HISS run on interstitial hydrogen near the interface between amorphous Al₂O₃ and monolayer MoS₂, 1.0 Å inside a-Al₂O₃ from interface 1, coordinated by 1 O (q = +1) or 1 S (q = -1) (remark: one site in one model; one charge is only metastable; not converged with the cell's size; its depth differs with its charge; the same calculation in HSE06 missed its lab check) finished: (+1/-1) charge transition level above the VBM of monolayer MoS₂ = 2.87 eV